| crystal | case | functional | remark | stable charge state across the band gap of monolayer MoS2 [e] |
|---|---|---|---|---|
| an O vacancy with added 2 H near the interface of amorphous HfO2 on monolayer MoS2 | 1.1 Å into the amorphous HfO2 from interface 1 | HISS | one site in one model; shallow levels aren't counted; the passivant doesn't stay bonded at the defect; the defect moves or rebonds away from this site | 4 |